MoP in P-6m2, interstitial B, under 1 bar each of B2H6 and H2, if no compound forms / r2SCAN (remark: not checked against measurements) / log10 of the solubility in B atoms per host atom (100 °C): -27.2 / log10 of the solubility in B atoms per host atom (400 °C): -12.8 / log10 of the solubility in B atoms per host atom (800 °C): -6.0